Computed values

Mg2Zn (space group I4/mcm) by DFT (r2SCAN) => states at the Fermi level 0.37 per eV per atom
Ca2Ni21B6 (space group Fm-3m) by DFT (r2SCAN) => states at the Fermi level 0.60 per eV per atom
CuFeCrTe4 (space group P4122) by DFT (r2SCAN) => states at the Fermi level 0.43 per eV per atom
La2PdZn3Ge4 (space group P-4m2) by DFT (r2SCAN) => states at the Fermi level 0.30 per eV per atom
YFe2AlC (space group Cmcm) by DFT (r2SCAN) => states at the Fermi level 0.34 per eV per atom
Ba2PdCuAl6 (space group R-3m) by DFT (r2SCAN) => states at the Fermi level 0.26 per eV per atom
Ti2PtN (space group Cmcm) by DFT (r2SCAN) => states at the Fermi level 0.46 per eV per atom
VFe2Zn (space group P4/mmm) by DFT (r2SCAN) => states at the Fermi level 0.51 per eV per atom